Calculated properties

Compound; Symmetry; Method; Mean Bader basin volume (Co) [Å³]; Mean Bader basin volume (Ni) [Å³]; Mean Bader basin volume (Zn) [Å³]; Mean Bader basin volume (Al) [Å³]
tetragonal AlZnNiCo; P4mm, tetragonal; DFT-r2SCAN; 15.1; 14.7; 11.3; 5.3